Simulation summary

| formula | space group | case | functional | WF [eV] |
|---|---|---|---|---|
| hexagonal InNiLa | P-62m | (10-10) slab, film 19.2 angstroms in thickness | GAM | 2.76 |
| monoclinic MoTi5C6 | C2/m | (010) slab, film 9.1 angstroms in thickness | r²SCAN | 3.52 |
| orthorhombic Pt2W | Cmcm | (001) slab, film 11.3 angstroms in thickness | HSE03 | 5.43 |
| monoclinic AuBa2N2 | C2/c | (010) slab, film 6.4 angstroms in thickness | r2SCAN+D4 | 1.88 |